First-principles data

compound, case, functional, remark, ferroelectric switching barrier [meV per formula unit]
polar orthorhombic (space group No. 29) HfO₂ co-substituted with La (3.12% of cation sites) and Y (3.12% of cation sites) plus compensating O-site vacancies (1.56% of O sites), "zero external stress, one special quasi-random Hf₃₀LaYO₆₃ cell, domain-wall-free switching with interchange of the spacer and polar layers", LDA, not checked against measurements; the band's highest image may be no saddle; another path to the same state is lower, 133.2